| Compound | Space group | Theory | Remark | Energy of mixing from LiO and NaO in the P-6m2 structure [meV/atom] |
|---|---|---|---|---|
| sodium lithium oxide (Na₅LiO₆) | R32, no. 155 | GGA-PBEsol | doubtful: the cell and its end members may not have kept one structure | 65.10 |